DFT results

Calculations on an ordered monolayer of the carboxylic acid C12H25NO2 (R-COOH → RCOO* + ½ H2, R = 11-aminoundecyl) on unmodified tungsten (110) with r2SCAN+rVV10 on rev-vdW-DF2 geometries (remark: not checked against measurements; a small difference, which magnifies errors; at one density or more, a carboxylate has bent over, and binds through its carbon too) yield a differential reaction energy per molecule from 3.54 to 4.04 molecules/nm² (negative = favorable) of -2.6 eV and a differential reaction energy per molecule from 4.04 to 4.72 molecules/nm² (negative = favorable) of -3.9 eV. With rev-vdW-DF2, we obtain for the band of the antisymmetric N-H stretch of weakly hydrogen-bonded NH2 bonded to Si (one mode per cell) at the reacting site after the step N-H* + N-Hf(NH2)3* → (N)2Hf(NH2)2* + NH3 (earlier: HfCl4 binds at N-H and loses Cl as HCl, then NH3 replaces the grafted group's Cl with NH2, releasing HCl (three times)) on β-Si3N4(0001) with 6.0 NH2/nm² and 6.0 NH/nm² (cell area 1.5 nm²) (remark: such values missed their lab check in r2SCAN+rVV10; the product may have lower forms) a harmonic frequency of 3506 1/cm. Calculations on an added K atom in a-Y2Si2O7 (in charge state +1, E_F = (E_VBM + E_CBM)/2, averaged over the most favourable site per cell) with DD-PBE0 on r2SCAN geometries (remark: not checked against measurements; a learned potential made the glass; the glass settled further in some cells) yield a dissolution energy with respect to a free K atom of -3.00 eV. Calculations on Au on the Si site in 4H-silicon carbide (4H polytype, charge +1, spin 1, on the hexagonal site of Si, about Cs symmetry, nucleus: Au with 4 C at 2.09 to 2.14 Å, part of the defect, 2.14 Å from the atom with the most spin) with HSE (remark: transition-metal guests' couplings missed their lab check; the ground state is unsure; the orbital term is left out, and may be large) yield an isotropic HFCC of gold-197 of -78.6 MHz and a ¹⁹⁷Au anisotropic hyperfine coupling b (A_∥ = a + 2b) of -10.3 MHz. Calculations on an F atom (bonded to C of the surface) of reacted ClF3 (split into ClF (with no bond to the surface), CH3F (with CH3 from the slab, with no bond to the surface) and F (on Si)) on (111) face of silicon in which each topmost atom carries one CH3 (surface concentration Γ = 0.87 nm⁻²) with PBEsol ΔSCF on r2SCAN+rVV10 geometries (remark: not checked against measurements; other products may be lower; less sure, as electrons probably drifted into a level that the hole pulls down) yield a F 1s BE shift from the 3-atom average of F bonded to Cl in gas-phase ClF3 of -1.62 eV. Calculations on an O atom (bonded to 3 Zr at 2.02 to 2.12 Å; 3.5 Å from the defect's centre; 4.2 Å into the monoclinic ZrO2(010) from the electrode's outer plane) at interstitial F (2.1 Å into the monoclinic ZrO2(010) from the electrode's outer plane) in a stack of stack of ZrO2 (monoclinic, (010) orientation) between TiN(001) electrodes with its oxygen content raised by 5.5 atoms/nm² with r2SCAN ΔSCF (remark: atoms' shifts narrowly missed their lab check; one small model of the interface; includes a wider rearrangement of the stack; the oxide's binding energies are probably too high) yield an O 1s BE (vs. E_F, calibrated to one measured line) of 530.34 eV. With ωB97M-V//r2SCAN+rVV10, we obtain for NF3 on the fluorinated β-Ga2O3(010) surface carrying 2.9 terminal and 8.7 bridging F atoms per nm² (adsorbed without dissociation, 0.73/nm²) (remark: not checked against measurements; the surface is metastable, as it has a lower form) an adsorbate binding energy E_b (more negative = stronger binding) of -0.49 eV. Calculations on a free-standing La2O3 (10-10) thin film of 8 cation layers (hexagonal, P-3m1) (Miller indices referred to a 3.9 × 3.9 × 6.1 Å cell, clean surface) with one-shot HSE06 on r2SCAN+rVV10 orbitals and geometries (remark: not checked against measurements; the k-mesh can miss a band edge) yield an ionization energy (IE) on the side with the higher vacuum energy of 5.69 eV, an IP (surface with the lower vacuum level) of 5.65 eV, an E_vac − E_CBM at the surface with the higher vacuum level of 1.42 eV, a χ (surface with lower E_vac) of 1.38 eV and a calculated E_g (counting any surface states) of 4.27 eV.